Computed values

zinc-blende Si0.5Ge0.5, Re dopant on a Si site (Re_Si), an ordered alloy, in its lowest form at each charge / HSE06 hybrid DFT (remark: not checked against measurements) / one third of the trace of the isotropic elastic dipole tensor, Tr(P)/3, in the -1 charge state with the Fermi energy at the valence-band edge (positive if the defect expands the lattice): 1.5 eV
hydroxylated α-cristobalite SiO2(101) (single silanols, 4.9 OH/nm²), reaction O-SnI3* + H2O → O-SnI2(OH)* + HI (co-reactant's ligand exchange; following O-H* + SnI4 → O-SnI3* + HI; the grafted Sn is bonded to one O of the surface), 1.63 nm² cell / rev-vdW-DF2//r2SCAN+rVV10 (remark: r2SCAN+rVV10 missed its lab check on barriers; the saddle may be that of another motion) / activation energy E_a measured from the adsorbed state: 1.06 eV / E(TS) − E(separated reactants): 0.36 eV / E_a,rev from an intermediate: 0.22 eV / effective activation barrier E_eff (maximum height of any state above any preceding state, desorption included): 1.36 eV